Formula & System & Method & Remark & Result \\
\hline
bare, distorted (100) surface of cubic TaN & surface Ta atom (bonded to H and 5 N; 0.7 Å below the adsorbate-free surface's top heavy atom; one of 2 alike) beside intact adsorbed SiH2(NEt2)2, θ = 0.65 nm⁻² & r²SCAN ΔSCF on r²SCAN+rVV10 geometries & its lab check passed, but had no case like this; the thin slab distorts; the surface is metastable, as it has a lower form; the slab is probably too thin, so it may be 0.4 eV off; its calibration, in a metal, may not carry over & E$_B$(Ta 4f7/2) (E$_F$ = 0, calibrated to one experimental line) 23.72 eV \\
clean Ta(110) surface & surface Ta atom (bonded to H and 10 Ta; level with the adsorbate-free surface's top heavy atom) beside the adsorbed product of the step Hf(NMe2)4 → Hf(NMe2)3* + NMe2*, θ = 0.81 nm⁻² & r²SCAN ΔSCF on r²SCAN+rVV10 geometries & its lab check passed, but had no case like this; the product may have lower forms & E$_B$(Ta 4f7/2) (E$_F$ = 0, calibrated to one experimental line) 21.91 eV; Ta 4f7/2 chemical shift referenced to the substrate's own Ta 4f7/2 line 0.35 eV; Ta 4f7/2 core-level shift excluding final-state screening, relative to the same line of the substrate 0.50 eV; final-state relaxation term in BE(Ta 4f7/2) − BE(substrate Ta 4f7/2) -0.15 eV \\
OH-terminated amorphous HfO$_2$ (6.7 OH nm⁻²) & Ta atom (bonded to 5 N, and to O of the surface) of intact adsorbed Ta(NMe2)5, θ = 0.84 nm⁻² & HSE06 ΔSCF on r²SCAN+rVV10 geometries & its lab check passed, but had no case like this; one small patch, and a learned potential made the glass; its calibration, in a metal, may not carry over; a bond of the surface opens; less sure for a transition metal in a compound & Ta 4f7/2 binding energy (referenced to the vacuum level of the adsorbate-free surface, calibrated to one measured line) 29.43 eV \\